Computed values

[hybrid DFT (HSE06)] cubic yttrium(III) oxide, Ta_Y, 24d site, 6-fold O coordination, mean distance 2.28 Å (remark: the carriers may be the host's own; a charge may not be stable): lowest stable charge = -1 e
[transition-state theory on optB88-vdW//r²SCAN+rVV10] W (110), bare, reaction HfCpCl3 → C5H4Cl3Hf* + H* (by C-H scission; HfCpCl3 = trichloro(cyclopentadienyl)hafnium) at a full inhibitor layer of acetylacetone (enol) (bound by Hacac → C5H7O2* + ½ H2; 2.7 per nm²), 1.48 nm² surface unit cell, gas-phase pressure of 10 Pa (remark: not checked against measurements; with estimated vibrations): log10 of the rate constant of the reaction from the adsorbed state in s⁻¹ (250 °C) = -17.9
[HSE06-D3//r²SCAN+rVV10] CF2 on hydroxylated monoclinic HfO2(-111) with 2.3 terminal and 2.3 bridging OH per nm², coverage 0.76 per nm², reacted: split into CHF (with H from the surface, on O) and F (on Hf), 1 C-F bond opened (remark: not checked against measurements; other products may be lower): reactive adsorption energy from the gas (negative if exothermic) = -2.81 eV
[optB88-vdW//rev-vdW-DF2] SiH4* dissociation to SiH3* + H* over the Ru/Si-terminated CsCl-type RuSi(110) slab (remark: not checked against measurements): reaction energy (each species adsorbed separately) = -0.03 eV
[ωB97M-V//ωB97X-D3(BJ)] gas-phase dissociation SiMe3(NCO)⁻ → SiMe3 + NCO⁻ (remark: not checked against measurements; the ion is at best metastable; a dipole-bound anion wouldn't show in this basis): dissociation energy at 0 K = 1.29 eV
[DFT (r2SCAN)] unsaturated bond on a Ge atom bonded to three other Ge atoms, close to the interface of SiO2 on Ge(001), 0.7 Å into the Ge from interface 1, total charge 0, reaction: Ge• + HF → Ge-F + H (remark: one path at one site in one model; the released atom ends up bonded, not free; an end point may not be fully relaxed; not checked against measurements): forward barrier = 1.76 eV, reverse barrier = 1.19 eV, reaction energy (final less initial state) = 0.57 eV
[DFT (LDA)] polar o-HfO2 with 3.12% of the cations replaced by Sr and 1.56% of the O sites left vacant as compensation, (111) film, in-plane biaxial strain -2%, a single quasi-random Hf31SrO63 configuration (remark: not checked against measurements): mean static permittivity (at fixed strain) = 20.4, static permittivity normal to the film (at fixed strain) = 21.9, mean optical permittivity = 5.12, static permittivity along the long axis a (at fixed strain) = 18.2, static permittivity along b (at fixed strain) = 21.5, static permittivity along the polar axis c (at fixed strain) = 21.4
[PBEsol on HSE06 geometries] low quartz (silicon dioxide), H_i–Hf_Si pair, charge 0, spin 1/2, about C1 symmetry, nucleus: Hf with 4 O at 1.91 to 1.93 Å and 1 H at 2.34 Å, part of the defect, 2.34 Å from the atom with the most spin (remark: this charge is never the stable one): net spin on the atom (in its Voronoi cell) = 0.013 electrons
[DFT (r2SCAN)] a-InZnO (In:Zn = 1:5), O atom (bonded to 2 In and 2 Zn; 3.99 Å from the defect) at interstitial H (charge -1; as a hydroxyl; nearest metals Zn at 2.4 Å, Zn at 2.5 Å, In at 2.6 Å, Zn at 2.7 Å and In at 2.9 Å) (remark: not checked against measurements; a learned potential made the glass; it may ionize in a larger cell; metals trap two of the electrons, and in HSE06 such forms are almost never as stable as charge +1; without the cell's charged background, about 0.2 eV higher per unit of positive charge; with the core hole its sign may differ): initial-state O 1s binding-energy shift (relative to its element's mean in the defect-free film) = -0.24 eV, initial-state O 1s binding-energy shift (relative to the same atom without the defect) = -0.14 eV
[harmonic transition-state theory on rev-vdW-DF2] the reaction HI* + F* → HF* + I* on Ru(0001) precovered with 11.8 O per nm², 1.02 nm² cell (remark: this method missed its lab check on clean surfaces' barriers; the barrier may be too low, as DFT didn't follow the whole path; DFT didn't follow the whole path): log10 of the forward rate constant in s⁻¹ (200 °C, per site at unit coverages) = 6.4, log10 of the forward rate constant in s⁻¹ (300 °C, per site at unit coverages) = 7.5, log10 of the forward rate constant in s⁻¹ (400 °C, per site at unit coverages) = 8.2, log10 of the backward rate constant in s⁻¹ (300 °C, per site at unit coverages) = -3.5
[HSE06 (partly with r²SCAN force constants) + T-matrix and Boltzmann transport] cubic diamond (carbon), Zr_C, neutral, defect concentration 1 × 10²⁰ cm⁻³ (remark: the same calculation in r2SCAN missed its lab check; from a small supercell, whose images affect the defect strongly): mean phonon-defect scattering rate from the mass change alone (4 THz) = 2.7 ns⁻¹, mean phonon-defect scattering rate from the mass change alone (6 THz) = 29 ns⁻¹, mean phonon-defect scattering rate from the mass change alone (8 THz) = 410 ns⁻¹, mean phonon-defect scattering rate from the mass change alone (12 THz) = 160 ns⁻¹, mean phonon-defect scattering rate from the mass change alone (16 THz) = 68 ns⁻¹, mean phonon-defect scattering rate from the mass change alone (24 THz) = 75 ns⁻¹
[r²SCAN on r²SCAN+rVV10 geometries] bare alpha-Al2O3 (0001), Hf atom (in HfI3; bonded to 3 I, and to 3 O of the surface) of reacted HfI4 (split into HfI3 (on Al and O) and I (on Al)), surface coverage 0.73 nm⁻² (remark: other products may be lower): Bader charge of Hf (ground state) = 2.37 e
[LC-ωPBE-D3(BJ)/SMD//B3LYP-D4] Sn-O bond breaking by F⁻(aq) in SnO2 modeled as a Sn(OH)3-OSn(OH)3 cluster, 1 further explicit water, etchant at 1 mol/L, a path on which the metal first binds the new group (remark: this method missed its lab check; in ωB97M-V/SMD it lies below a neighboring minimum, so is no barrier from that side; includes the metal's uptake of water; the metal may hold too few waters; with so few waters the separated reactants lie too high, so the etchant seems too reactive; forms with a further bridge, which can be much lower, were left out): Gibbs energy of the first transition state relative to the separated reactants (Sn-F forms and H transfer, 25 °C) = -44.3 kJ/mol
[DFT (r2SCAN)] ZrN (space group Fm-3m), free-standing 0.62 nm diameter [111] nanowire, 20 atoms per repeat, as Zr10N10 (remark: magnetic here, unlike the bulk, perhaps spuriously): mean change in bond length on relaxing from the ideal cut = -5.7 %, largest distance between nuclei across the wire = 5.3 Å
[PBE0-D3(BJ)//ωB97X-D3(BJ)] gas-phase ion-pair formation e⁻ + ZrF(NMe2) → Zr(NMe2)⁺ (rearranged) + F⁻ + e⁻ (remark: not checked against measurements; a ground state's spin is unsure): thermochemical threshold energy at 0 K = 9.04 eV
[HSE06 on r²SCAN+rVV10 geometries] Sr-site-substituted SrTiO3 in the perovskite structure (2 Ba per 8 f.u.), one quasirandom arrangement, vanishing stress tensor, sp. gr. Cm (remark: not checked against measurements): theoretical band gap = 3.48 eV
[scalar-relativistic r²SCAN] two-atom system of uncharged Ag and Ba in free space, for the lowest-energy unrestricted determinant found: net number of unpaired spins (0.35 Å apart) = 1, net number of unpaired spins (0.4 Å apart) = 1, net number of unpaired spins (0.45 Å apart) = 1, net number of unpaired spins (0.5 Å apart) = 3, net number of unpaired spins (0.7 Å apart) = 3, net number of unpaired spins (0.8 Å apart) = 3
[hybrid DFT (HSE06)] diamond cubic Si (space group Fd-3m), As on Si's site next to interstitial N, charge +1, spin 1/2, about C1 symmetry, nucleus: Si with 1 N at 1.74 Å and 3 Si at 2.29 to 2.63 Å, with the most spin (remark: this charge is never the stable one; the isotropic part lacks core polarization): isotropic ²⁹Si hyperfine coupling a = -176 MHz, axial ²⁹Si hyperfine coupling b (A∥ = a + 2b) = -49.6 MHz
[r²SCAN+rVV10 on rev-vdW-DF2 geometries] bare (100)-oriented copper surface, ordered monolayer of the amine C18H39N (R-NH2 → RNH2*, R = octadecyl), grafting density 5.26 molecules/nm², 2 per simulation cell (remark: this kind of calculation missed its lab check; such changes were mostly too negative; not every molecule is bonded to the surface): change in work function on coating = -2.21 eV
[ωB97M-V//ωB97X-D3(BJ)] reaction CF2ClBr(g) + e⁻ → CFClBr⁺(g) + F⁻(g) + e⁻ (remark: not checked against measurements): thermochemical threshold energy at 0 K = 9.59 eV
[RPBE + transition-state theory with a kT/h prefactor] unsaturated bond on a Si atom bonded to three other Si atoms, close to the interface of HfSiO4 on Si(001), 0.5 Å into the Si from interface 2, the lower (001) face of Si against HfSiO4, total charge 0, reaction: Si• + H2 → Si-H + H (remark: one path at one site in one model; the released atom ends up bonded, not free; an end point may not be fully relaxed; more than one step, with one saddle converged; the same calculation in HSE06 missed its lab check): log10 of the zero-point-corrected forward rate per second (at 125 °C) = 0.7, log10 of the zero-point-corrected forward rate per second (at 400 °C) = 5.9
[ωB97X-D3(BJ)] gas-phase formation of TiClI3 and SiCl3I from TiI4 and SiCl4 via ligand exchange: reaction entropy at 298 K and 1 bar = 30.0 J/(mol K), zero-point contribution to the reaction enthalpy = -0.5 kJ/mol
[LAK on r²SCAN geometries] amorphous InGaZnO_x (In/Ga/Zn molar ratio 1/1/2), H atom (neighbours Zn at 1.72 Å (which has 3 O), In at 1.77 Å (4 O); nearest O at 2.58 and 2.66 Å; H at 2.15 Å) at an O vacancy holding two H (charge 0; as two H on metals; the missing O was bonded to 2 In and 2 Zn; nearest metals Zn at 1.8 Å, In at 2.2 Å, In at 2.4 Å, Zn at 3.0 Å and Ga at 3.4 Å) (remark: such values missed their lab check, which had only other elements; a learned potential made the glass): quadrupole coupling C_Q of ²H = 0.087 MHz, field-gradient asymmetry η = 0.08
[RPBE-D3//r²SCAN+rVV10] NH2 adsorbed on Si0.5Ge0.5(100)-(2×1), with one H on each dimer atom, coverage 0.82 per nm², intact (remark: not checked against measurements; one random arrangement of the alloy; a bond of the surface opens): adsorption energy (negative if bound) = -1.86 eV
[HSE06-D3(BJ)//r²SCAN+rVV10 with a ωB97M-V cluster correction] H-terminated Ge(110), reaction SnCl2(g) + H* → SnHCl2* (insertion in a surface bond) at a surface Ge atom, in-plane supercell area 1.36 nm² (remark: not checked against measurements): adsorption energy before reaction (negative if bound) = -0.69 eV, reaction energy (from the separated reactants to the product) = -0.74 eV
[r²SCAN with a full core hole] amorphous InGaZnO_x (In/Ga/Zn molar ratio 1/1/4), O atom (of a hydroxyl; neighbours Ga at 1.90 Å (which has 4 O), Zn at 2.04 Å (4 O); H at 0.981 Å; 0.98 Å from the defect) at interstitial H (charge +1; as a hydroxyl; nearest metals Ga at 2.4 Å, Zn at 2.6 Å, In at 2.6 Å, Ga at 3.1 Å and Ga at 3.5 Å), 1 eV broadening applied, energy calibrant: measured ZnO peak (remark: not checked against measurements; a learned potential made the glass): peak cross-section of the O K-edge absorption (the only peak) = 1.68 Mb
[rev-vdW-DF2//r²SCAN+rVV10] bare Mo(110), Mo(CO)6 adsorbed on a full inhibitor layer of trimethylamine (bound by NMe3 → C3H8N* + ½ H2; 3.3 per nm²), less one molecule per cell,, 1.54 nm² cell (remark: not checked against measurements): molecular adsorption energy (negative if bound) = -0.55 eV
[HSE06 on r²SCAN geometries] low-density amorphous InGaZnO4 (5.24 g/cm³), O atom (neighbours Ga at 1.85 Å (which has 4 O), Ga at 2.12 Å (4 O), In at 2.17 Å (6 O), In at 2.30 Å (6 O); 2.81 Å from the defect) at an O vacancy holding one H (charge -1; as H on metal; the missing O was bonded to 2 Ga and 1 Zn; nearest metals Zn at 1.5 Å, Ga at 1.7 Å, Ga at 2.1 Å, In at 3.3 Å and In at 3.8 Å) (remark: such values missed their lab check; a learned potential made the glass; metals trap two of the electrons, and in HSE06 such forms are almost never as stable as charge +1): quadrupole coupling C_Q of ¹⁷O = -2.11 MHz, field-gradient asymmetry η = 0.49
[DFT (r2SCAN)] Ta at the coincidence interface of Mo(110) with O-terminated α-quartz SiO2(0001), one solute atom per 1.19 nm², matched at 17:6 surface cells, rotated by 4.7°, SiO2 strained by -0.9% and -4.3% (remark: this method missed its lab check; an idealized interface, with no sites tried inside the SiO2; the partner has distorted; the conductor would break within itself first; the fracture surfaces are metastable; the bare oxygen-rich face may have a lower form): Rice-Wang change in the work of separation per solute atom (negative if embrittling) (solute on the Mo fracture surface) = 0.46 eV, change in the work of separation per area (solute on the Mo fracture surface) = 0.06 J/m²
[rev-vdW-DF2] conversion of Ir(acac)3 adsorbed on Ir(111) to surface-bound Ir(CH3C(O)CC(CH3)O)(acac)2 plus one hydrogen adatom, acac: acetylacetonate (remark: this method puts whole depositions too far uphill): reaction energy (each species adsorbed separately) = -0.91 eV
[harmonic transition-state theory on r²SCAN+rVV10//rev-vdW-DF2] the reaction C2H5* → CH3* + CH2* on Si-terminated C49-TiSi2(021) (axes a < c < b) (remark: the same calculation in rev-vdW-DF2 missed its lab check on barriers): log10 of the forward rate constant in s⁻¹ (200 °C) = -9.1, log10 of the forward rate constant in s⁻¹ (300 °C) = -5.1, log10 of the forward rate constant in s⁻¹ (400 °C) = -2.3, log10 of the backward rate constant in s⁻¹ (300 °C, per site at unit coverages) = -7.1
[scalar-relativistic Hartree-Fock] two-atom system of uncharged Co and Ge in free space, for the lowest-energy unrestricted determinant found (remark: unlike r2SCAN's): net number of unpaired spins (0.25 Å apart) = 3, net number of unpaired spins (1.1 Å apart) = 5, net number of unpaired spins (1.2 Å apart) = 5, net number of unpaired spins (1.3 Å apart) = 5, net number of unpaired spins (1.4 Å apart) = 5